Compound; Case; Method; Remark; Result
hydroxylated monoclinic HfO2(-111), with 2.3 terminal OH and 2.3 bridging OH per nm²; "Sn atom (in C6H18N3Sn; bonded to 3 N, and to 2 O of the surface) of the adsorbed product of the step O-H* + Sn(NMe2)4 → O-Sn(NMe2)3* + HNMe2, coverage 0.76 per nm²"; r²SCAN ΔSCF on r²SCAN+rVV10 geometries; "not checked against measurements; the product may have lower forms"; "core-level Sn 3d5/2 binding-energy shift (relative to Sn bonded to 4 N in gaseous Sn(NMe2)4) -0.10 eV; initial-state part of the Sn 3d5/2 shift (relative to Sn bonded to 4 N in gaseous Sn(NMe2)4) 0.90 eV; final-state (screening) part of the Sn 3d5/2 shift (relative to Sn bonded to 4 N in gaseous Sn(NMe2)4) -1.00 eV"
α-cristobalite SiO2(101) with a single-silanol density of 4.9 nm⁻²; "band of the bend of OH bonded to Hf and Zr (mixed with the Zr-O stretch of OH bonded to Hf and Zr; torsion of OH bonded to Si; the 2nd highest in wavenumber of 3 such; one mode per cell) at the reacting site after the step Zr-O-H* + HfCl4 → Zr-O-HfCl3* + HCl (earlier: ZrCl4 binds at O-H and loses Cl as HCl, then H2O replaces the grafted group's Cl with OH, releasing HCl (three times)), 1.6 nm² per periodic cell"; r²SCAN+rVV10; "not checked against measurements; the product may have lower forms; less sure, as it couples to atoms that were held"; infrared intensity (per cell, field normal to the surface) 2.9 km/mol